Simulation summary

With DFT-r2SCAN, we obtain for an interstitial gold atom in zinc-blende SiC (remark: the guest may have taken a host atom's site) a distance from the Au atom to its nearest neighbour, C (charge +2) of 2.06 Å.